* barium nickel chromium fluoride BaNiCrF7 [Imma, no. 74]: GGA-PBE heat of formation -2.72 eV/atom
* SnClF [Pnma, no. 62]: r2SCAN+rVV10 heat of formation -1.84 eV/atom
* cesium iron vanadium fluoride Cs2FeVF6 [Fm-3m, no. 225]: r2SCAN+U heat of formation -2.89 eV/atom
* EuH2B2O3 [P321, no. 150]: r²SCAN heat of formation -1.98 eV/atom